Simulation summary

InGaZnO4 (P2/m), N on O's site, Ga and Zn ordered in rows, charge +1, spin 1, on the O site with 2 Ga and 2 Zn at a mean 1.99 Å, about Cs symmetry, nucleus: In with 6 O at 2.15 to 2.25 Å, 3.12 Å from the atom with the most spin by DD-PBE0 on HSE06 geometries (remark: this charge is never the stable one; the isotropic part lacks core polarization) => isotropic ¹¹⁵In hyperfine coupling a -23.0 MHz, axial ¹¹⁵In hyperfine coupling b (A∥ = a + 2b) -0.16 MHz
bixbyite In₂O₃ (Ia3̄, No. 206), V_In, charge +1, spin 1, on the In site with 6 O at a mean 2.19 Å, about C1 symmetry, nucleus: In with 6 O at 2.07 to 2.29 Å, 2.29 Å from the atom with the most spin by HSE06 (remark: a lower, rearranged state exists; the state is in doubt; the isotropic part lacks core polarization) => isotropic ¹¹⁵In hyperfine coupling a -36.3 MHz, axial ¹¹⁵In hyperfine coupling b (A∥ = a + 2b) -0.55 MHz